DFT results

According to SevenNet-0 (machine-learned potential), Sn2GeO3 (space group C2/c) has a formation energy of -1.04 eV per atom. At the AM05 level, CsMg2Pb2As3 (space group Pmmm) shows a density of states within about 0.2 eV of the Fermi level of 0.133 states/eV per atom.